Simulation summary

MgMoN2 (P63/mmc), +4.5% shear strain between [0001] and [11-20]; vdW-DF; elastic strain energy 10.10 meV/atom; shear stress τ 7.019 GPa
orthorhombic TaNb₂ (Cmcm, orthorhombic); DFT-r2SCAN (remark: without LO-TO splitting); ω_max(Γ) 202 cm-1
Nb2PtCu (C2/m); DFT (LDA); electronic DOS in a window of about ±0.4 eV centered on the Fermi energy 0.735 states/eV per atom
tetragonal Ti₂NbBi (P4/mmm, tetragonal); DFT-HSE06; Debye temperature derived from elastic moduli 347.9 K
orthorhombic LuSbO₄ (Cmmm, orthorhombic); DFT-PBEsol; formation enthalpy -2.42 eV/atom
monoclinic BaAlSiN₃ (P2₁, monoclinic); HSEsol; wavenumber of the lowest-lying optical phonon at the Brillouin zone centre (negative if imaginary) 113.7 cm-1
tetragonal Ca₂ScTaO₆ (I4/m, tetragonal); DFT-PBEsol; wavenumber of the lowest-lying optical phonon at the Brillouin zone centre (negative if imaginary) -151.2 cm-1; average high-frequency dielectric constant 4.765; long-wavelength index of refraction (isotropic average) 2.183; extraordinary minus ordinary refractive index 0.036
hexagonal Nb₃Co₂In₃ (P6̄2m, hexagonal); DFT-r2SCAN; electronic DOS in a window of about ±0.2 eV centered on the Fermi energy 0.381 states/eV per atom; spin polarization near the Fermi level 3.46 %; maximum atom-resolved spin moment 1.272 μ_B